First-principles data

OFR2 gives Al6ScCa (P4/mmm) (+3% biaxial strain in the (001) plane, other dimensions held) a mean density of states in a window of roughly ±0.2 eV centred on E_F of 0.370 states/eV per atom.
mBEEF predicts that Co4Sc5Sb (P4/mmm) has a mean density of states in a window of roughly ±0.2 eV centred on E_F of 0.446 states/eV per atom, a spin polarisation in the vicinity of the Fermi level of 9.94 % and a largest on-site spin moment of 1.120 Bohr magnetons.